DFT results

BEEF-vdW on rescaled rev-vdW-DF2 geometries predicts that subsurface interstitial N under the Al/Ni-terminated NiAl(110) surface (the most weakly bound atom of an adsorbed layer of 5.7 N atoms/nm² (4 per cell), with the others left on the surface, most stable site up to 2.15 Å deep) (remark: the same calculation in rev-vdW-DF2 missed its lab check on pure metals) has an E − E(N on surface) of 0.61 eV.

rev-vdW-DF2 predicts that the band of the bend of GeH bonded to three Ge (4 modes per cell) at the reacting site after the step Ge-H* + MoO2Cl2 → Ge-MoO2Cl* + HCl on 2×1-reconstructed (100) face of germanium with one hydrogen atom chemisorbed on every dimer atom (1.3 nm² supercell) (remark: not checked against measurements; the product may have lower forms) has an IR intensity per cell with the field normal to the surface of 0.7 km/mol.

optB88-vdW//rev-vdW-DF2 gives adsorbed CH2CH on Al-terminated Ni2Al3(10-11) (remark: the same calculation in rev-vdW-DF2 missed its lab check) an E_f (vs. CH4(g), H2(g)) of 1.45 eV.

rev-vdW-DF2//r2SCAN+rVV10 gives the reaction NH2(surface) + HCl(g) → Cl(surface) + NH3(g) on GaN(0001), with NH2 on three in four of the top Ga atoms and NH3 on the rest, after replacing 5.7 NH2 per nm² by Cl (1.05 nm² cell) (remark: not checked against measurements; the polar slab has an unscreened field) a mean reaction energy between zero coverage and this coverage of -0.95 eV and a mean energy of reaction for raising the coverage from 2.9 per nm² to this value of -0.79 eV.

r2SCAN ΔSCF predicts that the P_C–Si_C complex in 4H-SiC (P63mc) (4H polytype, charge +1, on the C site with 4 Si at 1.88 to 1.90 Å and the C site with 4 Si at 1.89 Å, atom: P with 4 Si at 2.13 to 2.15 Å, part of the defect) (remark: such values missed their lab check, which had only other elements) has a P 2p core-level binding energy shift relative to substitutional P on the Si site in charge state +1 of -3.09 eV, an initial-state contribution to the P 2p core-level shift relative to substitutional P on the Si site in charge state +1 of -2.97 eV and a final-state screening term in ΔEB(P 2p) relative to P_Si(q = +1) of -0.12 eV.

DFT (r2SCAN) predicts that an O atom (bonded to 4 In; 3.26 Å from the defect) at interstitial H (charge +1; as a hydroxyl; nearest metals In at 2.7 Å, In at 2.8 Å, Zn at 2.9 Å, Zn at 2.9 Å and Ga at 3.1 Å) in amorphous phase of In-Ga-Zn-O with 1:1:2 cation stoichiometry (remark: not checked against measurements; a learned potential made the glass; without the cell's charged background, about 0.2 eV higher per unit of positive charge; with the core hole its sign may differ) has an initial-state O 1s core-level shift (CLS) from the mean O binding energy in the defect-free film of -0.43 eV and an O 1s binding energy shift without final-state effects, relative to the same atom in the absence of the defect of -0.34 eV.

r2SCAN+rVV10 predicts that a 4-atom Zn cluster on the bare GaAs(110) surface (best structure from the search, no reaction with the substrate) (remark: this method missed its lab check; may include a change of the surface itself; the flat form isn't level) has an E_(N−1) + E1 − EN (adsorbed clusters and isolated adatom) of -0.06 eV.

RPBE predicts that S-on-Si substitution at the tetragonal-MoSi2(110)/TiN(001) coincidence interface (areal solute density 1/1.06 nm⁻², commensurate 6:12 surface cells, θ = 1.7°, ε(TiN) = 2.7%, -3.8%) (remark: the same calculation in r2SCAN missed its lab check; an idealized interface, with no sites tried inside the TiN) has a Rice-Wang strengthening energy per solute atom (positive = strengthening, negative = embrittling), solute remaining on the TiN surface of -0.03 eV.

HSE06 at r2SCAN's lattice gives N on O's site next to Na on Zn's site in wurtzite ZnO (P63mc) (charge +2, C1 symmetry, local vibrational mode: the 2nd highest of 2, mostly of atoms other than the defect's N, in a phonon gap) (remark: its lab check passed, but had no case like this) a vibrational frequency in the harmonic approximation of 360 cm^-1.

ωB97X-D3(BJ) predicts that the gas-phase abstraction Ru(C6H6)(chd) + O → Ru(cyclo[CH2CHCHCHCHCH])(C6H6) + OH (chd: 1,3-cyclohexadiene) has a length of the reacting C–H bond in the first reactant of 1.10 Å, a Mayer bond order of the reacting C-H bond in the first reactant of 0.94, a Hirshfeld charge of Ru in the first reactant of 0.32 e and a Hirshfeld atomic charge of the carbon at the reaction centre in the first reactant of -0.08 e.

DFT (PBEsol) gives the band of the O-H stretch of hydrogen-bonded OH bonded to Ga and In (the lower in wavenumber of 2 such; one mode per cell) at the reacting site before the step O-H* + O-WF5* → (O)2WF4* + HF (earlier: WF6 binds at O-H and loses F as HF) on amorphous InGaZnO4 with a surface OH density of 6.9 nm⁻² (1.2 nm² supercell) (remark: not checked against measurements; one small patch, and a learned potential made the glass) an IR intensity per cell with the field normal to the surface of 14 km/mol.

harmonic transition-state theory on r2SCAN+rVV10//rev-vdW-DF2 predicts that scission of surface-bound CNH into surface-bound NH and a carbon adatom on the Al/Co termination of CoAl(110) (remark: the same calculation in rev-vdW-DF2 missed its lab check on barriers; the slab's lower magnetic state isn't used) has a log10 of the backward rate constant in site⁻¹ s⁻¹ at 300 °C and unit coverages of -1.0.

ωB97X-D3(BJ) predicts that gaseous NbF5(SMe2)⁺ (doublet, in loosely held pieces, cation of: (dimethyl sulfide)pentafluoroniobium) has a shortest Nb–F interatomic distance of 1.821 Å and a Nb-S internuclear distance of 4.482 Å.

hybrid DFT (HSE06) predicts that the point defect W_Al in tetragonal GaAlSb2 (P-4m2) (atomically ordered alloy) (remark: spin-orbit coupling matters here, and is left out; less sure for a partly filled d or f shell) has an E(0/+) - E_VBM of 0.61 eV and an E_CBM - E(0/+) of 0.49 eV.

transition-state theory with Eckart tunneling on PW6B95-D3(BJ)//ωB97X-D3(BJ) gives the gas-phase reaction SiCl(CH3)3 + CH3SH → Si(CH3)3(SCH3) + HCl (remark: the same calculation in ωB97M-V missed its lab check on rates) a log10 k at 100 °C (high-pressure limit, k in cm³ molecule⁻¹ s⁻¹) of -33.6, a log10 k at 200 °C (high-pressure limit, k in cm³ molecule⁻¹ s⁻¹) of -29.6, a log10 k at 300 °C (high-pressure limit, k in cm³ molecule⁻¹ s⁻¹) of -27.0 and a log10 k at 400 °C (high-pressure limit, k in cm³ molecule⁻¹ s⁻¹) of -25.1.

r2SCAN+rVV10//rev-vdW-DF2 predicts that the reaction Rh(MeCp)(chd)* → Rh(chd)* + (MeCp)* on Rh(211) precovered with 7.3 CO per nm² (1.78 nm² cell, chd: 1,3-cyclohexadiene) (remark: the same calculation in rev-vdW-DF2 missed its lab check on clean surfaces' barriers; the slab's lower magnetic state isn't used) has an activation energy (Ea) relative to the adsorbed reactant state of 0.55 eV and a transition-state energy referenced to the vapor-phase reactant of -2.35 eV.

r2SCAN+rVV10 gives a loss peak (mostly the symmetric N-H stretch of hydrogen-bonded NH2 bonded to Hf and Si) in the infrared difference spectrum (after less before, reacting groups only, field normal to the surface, 20 cm-1 line width) of the step N-H* + N-HfCl3* → (N)2HfCl2* + HCl (earlier: HfCl4 binds at N-H and loses Cl as HCl) on β-Si3N4(0001) (NH2: 6.0 nm⁻², NH: 6.0 nm⁻²) (1.5 nm² supercell) (remark: not checked against measurements; the product may have lower forms) a magnitude of the negative IR difference peak per cell, as the intensity of one line of equal height of 12 km/mol.

harmonic transition-state theory on r2SCAN+rVV10//rev-vdW-DF2 gives Al(C2H5)2* + CuCl* → Al(C2H5)2Cl* + Cu* on Al/Cu-terminated θ-CuAl2(101) (remark: the same calculation in rev-vdW-DF2 missed its lab check on barriers; the saddle is only one stage's, and another may be higher; DFT didn't follow the whole path) a 200 °C forward rate constant per site at unit coverages, log10(k/s⁻¹) of 11.6, a 300 °C forward rate constant per site at unit coverages, log10(k/s⁻¹) of 11.6, a 400 °C forward rate constant per site at unit coverages, log10(k/s⁻¹) of 11.7 and a log10 of the backward rate constant in site⁻¹ s⁻¹ at 300 °C and unit coverages of 9.3.

HISS gives the point defect Pd_Ti in rutile TiO2 (total magnetization (μB): 1 for q = +1, 0 for q = 0) (remark: the same atoms are lower as another defect; depends on the cell's size) a configuration coordinate displacement ΔQ for the +1/0 transition of 2.82 amu^½ Å and a maximum atomic displacement between charge states +1 and 0 of 0.21 Å.

r2SCAN+rVV10 predicts that a 5-atom Mg cluster on the bare TiN(100) surface (lowest-energy 3D or upright configuration) has a smallest Mg-Mg separation within the cluster of 2.94 Å, a closest contact with a surface N atom of 2.16 Å, a Σm_Hirshfeld over the cluster atoms (spin only) of 0.0 Bohr magnetons and a cluster–substrate binding energy excluding the relaxation of the detached cluster (positive = bound) of 5.12 eV.

r2SCAN+rVV10 gives the etch step (*O)2SiF2 + HF(g) + HF(g) → (*O)SiF3 + *OH + HF(g) (HF breaking the Si-O back bond, with a second HF as the proton's relay; once the site has reacted with 1 HF) on a-SiO2 slab carrying 1.4 free OH per nm² of surface (site: Si, initial bonds: F 1.58 Å, F 1.58 Å, O 1.59 Å, O 1.61 Å, bond broken: 1.59 Å, cell area: 1.45 nm²) (remark: this method missed its lab check on barriers; one patch of a glass that a learned potential made; one site of one small amorphous model; other bonds change too; the surface is metastable, as it has a lower form) an Ea (from the adsorbed state) of 1.17 eV and an E(TS) − E(separated reactants) of 0.13 eV.

hybrid DFT (HSE06) gives V_O defect in amorphous In-Zn oxide, In/Zn = 2/1 (average of 4 O sites with 4 nearest-neighbor In) (remark: a learned potential made the glass; not checked against measurements) a lowest single-hop barrier, charge +2, vacancy moving of 0.75 eV.

harmonic transition-state theory on r2SCAN+rVV10//rev-vdW-DF2 predicts that the reaction Ru(dmbd)(CO)3* → Ru(CO)3* + dmbd* on Al-terminated RuAl(100) precovered with 4.3 C2H5 per nm² (1.61 nm² cell, dmbd: 2,3-dimethylbutadiene) (remark: the same calculation in rev-vdW-DF2 missed its lab check on clean surfaces' barriers; a lower path may have been missed; DFT didn't follow the whole path; may be too fast, as any rise to the separated fragments isn't counted) has a log₁₀ of the forward rate constant kf (s⁻¹) at 200 °C of -3.9, a log₁₀ of the forward rate constant kf (s⁻¹) at 300 °C of -0.9, a log₁₀ of the forward rate constant kf (s⁻¹) at 400 °C of 1.2 and a log10 of the unblocked reaction probability per gas-surface encounter at 300 °C (no blocking by the layer) of -13.6.

harmonic transition-state theory on RPBE//rev-vdW-DF2 predicts that the reaction Si3H8* + Cl* → SiH3SiH2SiH2* + HCl* on Si-terminated tetragonal WSi2(112) precovered with 8.0 Cl per nm² (1.24 nm² surface supercell) (remark: the surface itself rearranges; the layer rearranges into a lower form than its reference; the layer has a lower arrangement that the search missed; the barrier may be too high, as the path starts above the reactants' lowest state; the layer rearranges into a higher form than its reference, and a lower one may exist; may include a further rebuilding of the surface) has a 200 °C forward rate constant per site at unit coverages, log10(k/s⁻¹) of -16.3, a 300 °C forward rate constant per site at unit coverages, log10(k/s⁻¹) of -11.4, a 400 °C forward rate constant per site at unit coverages, log10(k/s⁻¹) of -8.0 and a log10 of the backward rate constant in site⁻¹ s⁻¹ at 300 °C and unit coverages of -4.1.

B2GP-PLYP-D3(BJ)//ωB97X-D3(BJ) gives the gas-phase dissociative ionization e⁻ + MnCp(CO)(SMe2) → MnCp(CO) + Me2S⁺ + 2 e⁻ (remark: not checked against measurements; spin-contaminated) a 0 K thermochemical threshold energy of 9.33 eV.

PBEsol (partly with r2SCAN force constants) + T-matrix and Boltzmann transport gives Ni on Al's site in wurtzite AlN (P63mc) (charge -2, 1 unpaired electron, no free-carrier scattering, 1e20 defects/cm³, averaged over directions) (remark: the same calculation in r2SCAN missed its lab check on dopants that give free carriers; the defect's scattering is probably a little low; leaves out scattering by the defect's spin or reorientation; sensitive to a small gap between the defect's levels) a lattice thermal conductivity at 300 K with defect scattering from force-constant changes only of 136 W/(m·K).

r2SCAN on HSE06 geometries gives Mg on In's site next to N on O's site in bixbyite In2O3 (Ia-3) (charge +1, spin 1/2, on the In site with 6 O at a mean 2.19 Å, about C1 symmetry) a spin population summed over all In atoms of 0.00 electrons, a spin population summed over all Mg atoms of 0.01 electrons, a spin population summed over all N atoms of 0.67 electrons and a spin population summed over all O atoms of 0.32 electrons.

r2SCAN+rVV10 gives initially bare Au(100), after adsorbing 17.8 Cl per nm² (1.34 nm² cell) (remark: a lower structure may exist; a rebuilt layer, which a real surface needn't reach; from a provisional projection) an ICOHP_avg(Cl–Au) for introduced Cl bound to 2 Au (the highest of them more than 0.6 Å above that Cl) of -1.92 eV and an average order of the Cl–Au bonds as given by ICOBI for introduced chlorine (coordinated by 2 Au, at least one exceeding its height by more than 0.6 Å) of 0.29.

r2SCAN with half a core hole predicts that an O atom (neighbours Zn at 1.88 Å (which has 4 O), Ga at 1.89 Å (5 O), Zn at 1.99 Å (4 O), Ga at 2.15 Å (5 O)) in amorphous phase of In-Ga-Zn-O with 1:4:1 cation stoichiometry (non-defective cell, melt-quench realization 7, spectrum broadened by 1 eV, photon energies calibrated using the experimental ZnO peak) (remark: such values missed their lab check; a learned potential made the glass) has an oxygen K-edge photoabsorption onset (defined by σ reaching 0.25 Mb) of 532.53 eV, a centroid energy of the O K-edge absorption spectrum between 528 and 548 eV of 539.60 eV, an O K-edge XAS peak position (1st of 4 peaks) of 534.0 eV, a position of the 2nd of 4 oxygen K-edge absorption peaks of 539.1 eV, an energy of the 3rd of 4 peaks in the O K-edge XAS spectrum of 542.9 eV and a X-ray absorption peak energy Ep (O K edge, 4th of 4 peaks) of 546.9 eV.

r2SCAN molecular dynamics gives the Ga primary knock-on atom (PKA) in cubic GaP (F-43m) (struck atom coordinated to 4 P, 144 atoms per cell, 0 K, momentum transfer along [1 1 0.17], 28° off the direction to a bonded atom, Ga lying 3.8 Å downrange at a lateral offset of 0.5 Å) a maximum PKA displacement at a recoil energy of 6.91 eV of 1.77 Å, a maximum PKA displacement at a recoil energy of 8.29 eV of 1.97 Å, a maximum PKA displacement at a recoil energy of 9.95 eV of 2.16 Å, a maximum PKA displacement at a recoil energy of 11.9 eV of 2.32 Å, a maximum PKA displacement at a recoil energy of 14.3 eV of 2.49 Å and a maximum PKA displacement at a recoil energy of 17.2 eV of 2.69 Å.

LC-ωPBE-D3(BJ)/SMD//B3LYP-D4 predicts that the breaking of the Ga-N bond in a cluster model of GaN, Ga(OH)2(H2O)-NHGa(OH)2(H2O), on reaction with HF2⁻ in the aqueous phase (explicit solvation by 3 further H2O, 1 mol dm⁻³ etchant, mechanism in which the metal first coordinates the new ligand) (remark: this method missed its lab check; the metal has fewer neighbors than in many solids, so may react far more easily than its film; the metal may hold too few waters; ωB97M-V's barriers on metals are below measured ones; forms with a further bridge, which can be much lower, were left out) has a Δ‡G at 25 °C (greatest increase from the reactants or any preceding local minimum) of 57.1 kJ/mol and a log10 of the pseudo-first-order Eyring rate constant per bond in s⁻¹ at 25 °C and 1 mol/L etchant of 2.8.

rev-vdW-DF2 predicts that an ordered monolayer of C6H6O (R-OH → RO* + ½ H2, R = phenyl) on bare Mo(110) (3.58 molecules per nm², 1 per cell) (remark: not checked against measurements; a ring has leant over, and binds through its carbons) has a grafting energy per molecule from the vapour onto the ungrafted surface (favourable when negative) of -1.98 eV and an energy change per unit area on reaction of the gas with the uncoated surface (negative if energy is released) of -7.1 eV/nm².